crystal	case	functional	remark	C_Q(¹⁷O) [MHz]
InGaZnO4 in the amorphous phase	O atom (bonded to 4 Zn at 1.92 to 2.07 Å), melt-quench model no. 3, without defects	r2SCAN with semicore states	such values missed their lab check; a learned potential made the glass	-1.96